Calculations on AsRhSr (P6_3/mmc, No. 194) with AM05 yield a density of states within about 0.4 eV of the Fermi level of 0.776 states/eV per atom.